Calculated properties

1. amorphous GeSe2, one HCl molecule, at one cell's lowest site, centred 3.35 Å from the nearest atom of the undisturbed glass, closest contact H to Se 2.35 Å, at rest: r2SCAN+rVV10 (remark: a learned potential made the glass) harmonic wavenumber of the guest with the glass held still (highest mode) 2520 cm-1, harmonic wavenumber of the guest with the glass held still (2nd highest mode) 380 cm-1, harmonic wavenumber of the guest with the glass held still (3rd highest mode) 320 cm-1, harmonic wavenumber of the guest with the glass held still (4th highest mode) 100 cm-1, harmonic wavenumber of the guest with the glass held still (5th highest mode) 100 cm-1, harmonic wavenumber of the guest with the glass held still (6th highest mode) 60 cm-1
2. bare bixbyite Y2O3(111), recoil ejection of O from the surface, cell 1.94 nm², 0 K, highest O in the slab (3 O-Y bonds to the surface) recoiling with 12.43 eV at 25° from the outward normal, azimuth random and open, single trajectory: r2SCAN molecular dynamics gain in potential energy (at 5.22 fs) 1.26 eV, gain in potential energy (at 10.07 fs) 3.34 eV, gain in potential energy (at 15.52 fs) 5.35 eV, gain in potential energy (at 22.82 fs) 6.71 eV, gain in potential energy (at 30.88 fs) 7.47 eV, gain in potential energy (at 40.75 fs) 7.92 eV
3. beta-Ga2O3 (C2/m), Os on Ga's site, on the Ga site with 6 O neighbours at a mean 2.00 Å, net spin 2 μB at charge +1 and 1 μB at charge 0: DFT-HSE06 (remark: the host also self-traps holes; such values missed their lab check) emission width at 0 K (hole capture at charge 0) 0.53 eV
4. In(OH)2(H2O)–PH2 + H3O⁺(aq) (In–P acid hydrolysis, InP cluster model), explicit solvation by 3 extra waters, 1 molar etchant, hydrolytic mechanism: ωB97M-V/SMD//B3LYP-D4 (remark: this method missed its lab check; the change with temperature is unreliable; the metal has fewer neighbors than in many solids, so may react far more easily than its film; the metal may hold too few waters; ωB97M-V's barriers on metals are below measured ones) Gibbs energy barrier at 80 °C (largest rise from the reactants or any minimum reached first) 90.5 kJ/mol, log10 of the Eyring rate per bond in s⁻¹ (80 °C, 1 mol/L of etchant) -0.5, Gibbs energy barrier at 160 °C (largest rise from the reactants or any minimum reached first) 90.1 kJ/mol, log10 of the Eyring rate per bond in s⁻¹ (160 °C, 1 mol/L of etchant) 2.1
5. unsaturated bond on a Si atom bonded to three other Si atoms, close to the interface of Al2O3 on Si(001), 0.9 Å into the Si from interface 1, the upper (001) face of Si against Al2O3, total charge 0, reaction: Si-H → bare Si + H on a nearby anion: HSE06 + transition-state theory with a kT/h prefactor (remark: one path at one site in one model; this method missed its lab check) log10 of the zero-point-corrected forward rate per second (at 125 °C) 5.3, log10 of the zero-point-corrected forward rate per second (at 400 °C) 8.7
6. rutile tin dioxide (P4_2/mnm, #136), point defect Ni_Sn, charge -2, spin 1, about D2h symmetry, nucleus: O with 2 Sn at 2.01 Å and 1 Ni at 2.08 Å, 2.08 Å from the atom with the most spin, mean of 2 alike: PBEsol on HSE06 geometries (remark: not a gapped ground state in this method) isotropic ¹⁷O hyperfine coupling a -33.8 MHz, axial ¹⁷O hyperfine coupling b (A∥ = a + 2b) -4.05 MHz, quadrupole coupling eQVzz/h of ¹⁷O 6.53 MHz, net spin on the atom (in its Voronoi cell) 0.063 electrons
7. iridium monosilicide (Pnma, #62), point defect Ti_Si: PBEsol on r2SCAN geometries (remark: not checked against measurements) solution energy (against bulk Ti and bulk Si) 0.67 eV
8. 4H-SiC (P63mc), P on C's site next to a vacancy of C, on the hexagonal site of C and the quasi-cubic site of C, net spin 1 μB at charge +2 and 0 μB at charge +1, in a metastable form at charge +2: DFT-HSE06 mass-weighted displacement ΔQ between the charge states (+2/+1) 1.71 amu^½ Å, largest displacement of an atom between the charge states (+2/+1) 0.18 Å
9. organosilica glass (SiCOH) with equimolar CH3 and Si (model composition Si22C22O33H66), reaction Si-CH3 + H2S → Si-SH + CH4 of one molecule with one Si-CH3 bond, for one representative 1.85 Å Si–C bond, attacked Si coordinated by 3 O and 1 C, leaving C by 3 H and 1 Si, at 110°, 111° and 112° to the breaking bond: r2SCAN+rVV10 (remark: not checked against measurements; the glass is a bond-switching model) energy of the molecule beside the bond before it reacts (relative to the free gas and the empty glass) -0.43 eV
10. otherwise hydrogen-terminated Ge(001) 2x1 surface, reaction SiH2Cl2(g) → SiH2Cl* + Cl* (dissociative adsorption; SiH2Cl goes to the Ge atom and Cl to the Ga atom) at the two atoms of one dimer (bare Ge and bare Ga), 2.56 nm² slab cell: r2SCAN+rVV10 zero-point correction to the activation barrier (from the adsorbed state) -0.02 eV, zero-point correction to the transition-state energy (relative to the separated reactants) 0.00 eV, zero-point correction to the adsorption energy before reaction 0.02 eV, zero-point correction to the reaction energy (from the separated reactants to the product) -0.01 eV
11. interstitial H in amorphous In-Zn-O with an In/Zn atomic ratio of 5/1, 174-atom model no. 6: HISS + transition-state theory with r2SCAN prefactors (remark: a learned potential made the glass; the activation energy is too high, to judge by measurements) log10 of the diffusivity's Arrhenius prefactor in cm²/s (charge +1, 100 to 400 °C) -1.0
12. amorphous In-Ga mixed oxide with a molar In-to-Ga ratio of 1:1, O atom (bonded to 3 In and 1 Ga; 3.00 Å from the defect) at interstitial H (charge -1; as a hydroxyl; nearest metals In at 2.4 Å, Ga at 2.6 Å, In at 2.8 Å, Ga at 3.1 Å and Ga at 3.3 Å): DFT-r2SCAN (remark: not checked against measurements; a learned potential made the glass; metals trap two of the electrons, and in HSE06 such forms are almost never as stable as charge +1; without the cell's charged background, about 0.2 eV higher per unit of positive charge; with the core hole its sign may differ) initial-state O 1s binding-energy shift (relative to its element's mean in the defect-free film) -0.01 eV, initial-state O 1s binding-energy shift (relative to the same atom without the defect) 0.08 eV